DFT results

monoclinic hafnium(IV) oxide, Ru hopping between interstitial positions, path: the lowest for long-range travel within one plane, charge +1 / r2SCAN (remark: a rival form or path lies close; the supercell may bias an open shell's anisotropy; not checked against measurements) / activation energy for migration under hydrostatic strain, volume change -1.5%: 3.492 eV / activation energy for migration under hydrostatic strain, volume change +1.5%: 2.972 eV / activation energy for migration under +2% biaxial strain in the (001) plane: 3.271 eV / activation energy for migration with uniaxial stress along [100] giving -1% strain: 3.311 eV / activation energy for migration with uniaxial stress along [100] giving +1% strain: 3.120 eV
elemental silicon, Si-vacancy-assisted migration of Si-site In, path: the lowest for long-range travel, charge 0 / r2SCAN (remark: this method missed its lab check) / activation energy for migration under hydrostatic strain, volume change -1.5%: 2.306 eV / activation energy for migration under hydrostatic strain, volume change +1.5%: 2.298 eV / migration energy at -2% biaxial strain in the (001) plane for the most favorable orientation: 2.271 eV / migration energy at +2% biaxial strain in the (001) plane for the most favorable orientation: 2.275 eV / minimum hopping barrier among orientations at ε = -1% under uniaxial stress σ ∥ [110]: 2.279 eV / minimum hopping barrier among orientations at ε = +1% under uniaxial stress σ ∥ [110]: 2.294 eV